With r2SCAN+rVV10, we obtain for one H2 molecule in amorphous phase of Si₂N₂O (at the saddle point of the bottleneck found in one amorphous cell, encircled by 5 Si, 3 N and 2 O atoms, centered 1.5 Å from the closest unperturbed network atom, H and O making the closest contact at 1.89 Å) (remark: a learned potential made the glass) a molecular Bader charge of -0.03 e, a molecular bond distance d_mol of 0.741 Å, a maximum displacement magnitude among the glass matrix atoms of 0.56 Å and a strain energy stored in the glass of 0.60 eV.
Calculations on one N2 molecule in amorphous phase of HfSiO₄ (at rest in the lowest-energy site of one cell, centered 2.97 Å from the nearest atom of the pristine glass, shortest contact N–O 2.84 Å) with r2SCAN+rVV10 (remark: a learned potential made the glass) yield a molecular Bader charge of -0.03 e, a molecular bond distance d_mol of 1.112 Å, a maximum displacement magnitude among the glass matrix atoms of 0.04 Å and a strain energy stored in the glass of 0.01 eV.
With r2SCAN+rVV10, we obtain for one Cl2 molecule in compacted amorphous SiO₂ (transition state with closest guest–host pair Cl···O at 2.39 Å, in one cell's bottleneck, bounded by a ring of 10 Si plus 10 O and centred 2.14 Å from the nearest atom of the glass without the guest) (remark: the glass is a bond-switching model; for the intact gas, which may also react with the glass) a molecular Bader charge of -0.03 e, a molecular bond distance d_mol of 1.974 Å, a maximum displacement magnitude among the glass matrix atoms of 1.19 Å, a strain energy stored in the glass of 1.53 eV and a residual strain energy after gas removal of 0.08 eV.
With r2SCAN+rVV10, we obtain for one CO2 molecule in amorphous SiBCN with 8% H (modelled as Si28B24N54C8H10) (at one cell's bottleneck, in a ring of 7 Si, 4 B, 1 C and 10 N atoms, centred 2.17 Å from the nearest atom of the undisturbed glass, closest contact O to H 2.05 Å, at the transition state) (remark: the glass is a bond-switching model; for the intact gas, which may also react with the glass) a molecular Bader charge of -0.07 e, a longest intramolecular bond length of 1.169 Å, a maximum displacement magnitude among the glass matrix atoms of 0.37 Å and a strain energy stored in the glass of 0.27 eV.
With r2SCAN+rVV10, we obtain for one H2O molecule in amorphous phase of Zr₂Al₂O₇ (at rest in the lowest-energy site of one cell, centered 1.09 Å from the nearest atom of the pristine glass, shortest contact H–O 1.35 Å) (remark: a learned potential made the glass; bonds of the glass change; for the intact gas, which may also react with the glass) a molecular Bader charge of -0.01 e, a longest intramolecular bond length of 1.044 Å, a maximum displacement magnitude among the glass matrix atoms of 1.76 Å, a strain energy stored in the glass of 1.83 eV and a residual strain energy after gas removal of 1.04 eV.
Calculations on one HCl molecule in hydrogenated amorphous silicon carbide (SiC:H) with 42% H (modelled as Si40C44H60) (at one cell's bottleneck, centred 1.82 Å from the nearest atom of the undisturbed glass, closest contact H to H 1.23 Å, at the transition state) with r2SCAN+rVV10 (remark: the glass is a bond-switching model; for the intact gas, which may also react with the glass; a lower path may be missing) yield a molecular Bader charge of -0.08 e, a molecular bond distance d_mol of 1.332 Å, a maximum displacement magnitude among the glass matrix atoms of 1.45 Å and a strain energy stored in the glass of 0.68 eV.
With r2SCAN+rVV10, we obtain for one N2 molecule in a-SiN:H ([H] = 20 at.%, cell composition Si₄₄N₆₂H₂₆) (at rest in the lowest-energy site of one cell, centered 3.15 Å from the nearest atom of the pristine glass, shortest contact N–H 2.59 Å) (remark: the glass is a bond-switching model; for the intact gas, which may also react with the glass) a molecular Bader charge of -0.02 e, a molecular bond distance d_mol of 1.112 Å, a maximum displacement magnitude among the glass matrix atoms of 0.08 Å and a strain energy stored in the glass of 0.00 eV.
With r2SCAN+rVV10, we obtain for one HF molecule in amorphous Si₃₆F₈O₆₈ representing fluorosilicate glass (SiOF) with 7 at.% F (transition state with closest guest–host pair H···O at 1.76 Å, in one cell's bottleneck, bounded by a ring of 8 Si plus 8 O and centred 2.23 Å from the nearest atom of the glass without the guest) (remark: the glass is a bond-switching model) a molecular Bader charge of -0.03 e, a molecular bond distance d_mol of 0.943 Å, a maximum displacement magnitude among the glass matrix atoms of 0.46 Å and a strain energy stored in the glass of 0.15 eV.
Calculations on one NH3 molecule in amorphous porous organosilicate (SiCOH) with a 2:3 molar ratio of methyl groups to silicon (Si₂₇C₁₈O₄₅H₅₄ structural model) (energetically preferred site in one glass model, centered 2.71 Å from the nearest atom of the unperturbed network, closest approach H–H at 2.30 Å, guest at rest) with r2SCAN+rVV10 (remark: the glass is a bond-switching model) yield a molecular Bader charge of 0.00 e, a longest intramolecular bond length of 1.021 Å, a maximum displacement magnitude among the glass matrix atoms of 0.21 Å and a strain energy stored in the glass of 0.02 eV.
Calculations on one H2O molecule in H-free amorphous silicon oxycarbide with 9 at.% C (Si₄₂C₁₀O₆₄ model) (transition state with closest guest–host pair H···O at 1.88 Å, in one cell's bottleneck, bounded by a ring of 7 Si plus 7 O and centred 2.28 Å from the nearest atom of the glass without the guest) with r2SCAN+rVV10 (remark: the glass is a bond-switching model; for the intact gas, which may also react with the glass) yield a molecular Bader charge of -0.01 e, a longest intramolecular bond length of 0.966 Å, a maximum displacement magnitude among the glass matrix atoms of 0.25 Å and a strain energy stored in the glass of 0.28 eV.
With r2SCAN+rVV10, we obtain for one N2 molecule in organosilicate glass (SiCOH) with 25% of its bridges as Si-CH₂-Si (Si₃₂C₁₆O₄₈H₃₂ model) (at rest in the lowest-energy site of one cell, centered 2.7 Å from the nearest atom of the pristine glass, shortest contact N–H 2.58 Å) (remark: the glass is a bond-switching model) a molecular Bader charge of -0.02 e, a molecular bond distance d_mol of 1.112 Å, a maximum displacement magnitude among the glass matrix atoms of 0.15 Å and a strain energy stored in the glass of 0.00 eV.
With r2SCAN+rVV10, we obtain for one NO molecule in B/P co-doped amorphous silica (3 B and 2 P per 14 Si, Si₂₈B₆P₄O₇₅ supercell) (at rest in the lowest-energy site of one cell, centered 3.02 Å from the nearest atom of the pristine glass, shortest contact N–O 2.90 Å) (remark: the glass is a bond-switching model; the search can miss sites where the gas takes an electron or reacts) a molecular Bader charge of -0.01 e, a guest-to-free-molecule spin moment ratio of 0.97, a molecular bond distance d_mol of 1.166 Å, a maximum displacement magnitude among the glass matrix atoms of 0.05 Å and a strain energy stored in the glass of 0.00 eV.
With r2SCAN+rVV10, we obtain for one H2O molecule in amorphous phase of HfO₂ (at rest in the lowest-energy site of one cell, centered 0.93 Å from the nearest atom of the pristine glass, shortest contact H–O 1.51 Å) (remark: a learned potential made the glass; bonds of the glass change; for the intact gas, which may also react with the glass) a molecular Bader charge of 0.01 e, a longest intramolecular bond length of 1.019 Å, a maximum displacement magnitude among the glass matrix atoms of 1.52 Å, a strain energy stored in the glass of 1.22 eV and a residual strain energy after gas removal of 0.38 eV.
With r2SCAN+rVV10, we obtain for one CO2 molecule in hydrogenated amorphous silicon carbonitride (SiCN:H) with 21% H (modelled as Si46N32C26H28) (at one cell's lowest site, centred 2.44 Å from the nearest atom of the undisturbed glass, closest contact C to H 2.52 Å, at rest) (remark: the glass is a bond-switching model; for the intact gas, which may also react with the glass) a molecular Bader charge of -0.05 e, a longest intramolecular bond length of 1.171 Å, a maximum displacement magnitude among the glass matrix atoms of 0.08 Å and a strain energy stored in the glass of 0.01 eV.
With r2SCAN+rVV10, we obtain for one H2 molecule in amorphous phase of Ga₂O₃ (transition state with closest guest–host pair H···O at 1.93 Å, in one cell's bottleneck, bounded by a ring of 5 Ga plus 5 O and centred 1.68 Å from the nearest atom of the glass without the guest) (remark: a learned potential made the glass; bonds of the glass change; for the intact gas, which may also react with the glass) a molecular Bader charge of -0.02 e, a molecular bond distance d_mol of 0.739 Å, a maximum displacement magnitude among the glass matrix atoms of 1.25 Å, a strain energy stored in the glass of 1.00 eV and a residual strain energy after gas removal of 0.20 eV.
Calculations on one N2 molecule in hydrogenated amorphous silicon carbonitride (a-SiCN:H, 39 at.% H, Si₃₆N₂₂C₂₈H₅₄ cell) (at one cell's bottleneck, in a ring of 13 Si, 10 C and 3 N atoms, centred 1.78 Å from the nearest atom of the undisturbed glass, closest contact N to H 2.28 Å, at the transition state) with r2SCAN+rVV10 (remark: the glass is a bond-switching model) yield a molecular Bader charge of -0.03 e, a molecular bond distance d_mol of 1.112 Å, a maximum displacement magnitude among the glass matrix atoms of 2.53 Å and a strain energy stored in the glass of 0.29 eV.
With r2SCAN+rVV10, we obtain for one CO molecule in SiO₂ (amorphous, Si:OH = 6:1, model formula Si₃₆O₇₅H₆) (at one cell's bottleneck, in a ring of 7 Si and 7 O atoms, centred 2.08 Å from the nearest atom of the undisturbed glass, closest contact O to O 2.45 Å, at the transition state) (remark: the glass is a bond-switching model) a molecular Bader charge of -0.02 e, a molecular bond distance d_mol of 1.134 Å, a maximum displacement magnitude among the glass matrix atoms of 1.35 Å, a strain energy stored in the glass of 0.49 eV and a residual strain energy after gas removal of 0.03 eV.
Calculations on one N2 molecule in amorphous phase of Al₂O₃ (at rest in the lowest-energy site of one cell, centered 1.64 Å from the nearest atom of the pristine glass, shortest contact N–Al 2.45 Å) with r2SCAN+rVV10 (remark: a learned potential made the glass; bonds of the glass change; for the intact gas, which may also react with the glass) yield a molecular Bader charge of -0.12 e, a molecular bond distance d_mol of 1.113 Å, a maximum displacement magnitude among the glass matrix atoms of 1.46 Å, a strain energy stored in the glass of 0.36 eV and a residual strain energy after gas removal of 0.27 eV.
With r2SCAN+rVV10, we obtain for one H2 molecule in amorphous phase of GeS₂ (at rest in the lowest-energy site of one cell, centered 3.36 Å from the nearest atom of the pristine glass, shortest contact H–S 3.13 Å) (remark: a learned potential made the glass) a molecular Bader charge of -0.01 e, a molecular bond distance d_mol of 0.746 Å, a maximum displacement magnitude among the glass matrix atoms of 0.05 Å and a strain energy stored in the glass of 0.00 eV.
Calculations on one H2 molecule in a-SiOₓ (x = 1.5, Si₄₄O₆₆ model) (transition state with closest guest–host pair H···O at 2.22 Å, in one cell's bottleneck, bounded by a ring of 10 Si plus 9 O and centred 2.51 Å from the nearest atom of the glass without the guest) with r2SCAN+rVV10 (remark: the glass is a bond-switching model) yield a molecular Bader charge of 0.00 e, a molecular bond distance d_mol of 0.743 Å, a maximum displacement magnitude among the glass matrix atoms of 0.10 Å and a strain energy stored in the glass of 0.02 eV.
With r2SCAN+rVV10, we obtain for one NO molecule in hydrogen-containing amorphous carbon (36 at.% H, cell formula C₉₆H₅₄) (at rest in the lowest-energy site of one cell, centered 2.57 Å from the nearest atom of the pristine glass, shortest contact O–H 2.45 Å) (remark: the glass is a bond-switching model; the search can miss sites where the gas takes an electron or reacts) a molecular Bader charge of -0.13 e, a guest-to-free-molecule spin moment ratio of 1, a molecular bond distance d_mol of 1.177 Å, a maximum displacement magnitude among the glass matrix atoms of 0.02 Å and a strain energy stored in the glass of 0.00 eV.
Calculations on one N2 molecule in amorphous phase of Si₃N₄ (energetically preferred site in one glass model, centered 2.16 Å from the nearest atom of the unperturbed network, closest approach N–N at 2.33 Å, guest at rest) with r2SCAN+rVV10 (remark: a learned potential made the glass; for the intact gas, which may also react with the glass) yield a molecular Bader charge of -0.20 e, a molecular bond distance d_mol of 1.118 Å, a maximum displacement magnitude among the glass matrix atoms of 0.31 Å and a strain energy stored in the glass of 0.50 eV.
With r2SCAN+rVV10, we obtain for one N2 molecule in amorphous SiOCN with 11 at.% H (Si₄₀O₄₀N₁₈C₁₀H₁₄ model) (at rest in the lowest-energy site of one cell, centered 2.93 Å from the nearest atom of the pristine glass, shortest contact N–H 2.34 Å) (remark: the glass is a bond-switching model; for the intact gas, which may also react with the glass) a molecular Bader charge of -0.01 e, a molecular bond distance d_mol of 1.112 Å, a maximum displacement magnitude among the glass matrix atoms of 0.34 Å and a strain energy stored in the glass of 0.01 eV.